{"formula": "clean (0001) surface of ruthenium", "case": "C atom (bonded to H, O and C, and to 2 Ru of the surface) of intact adsorbed MeCHO, 0.99 nm⁻² coverage", "xc": "r2SCAN on r2SCAN+rVV10 geometries", "remark": "at best metastable, as a reacted form is lower", "Bader charge of C (ground state) [e]": 0.41, "Bader charge of C (with the core hole, counting its charge) [e]": -0.48, "adsorbate's gain of Bader electrons with the core hole (which overstates the charge transfer)": 0.90}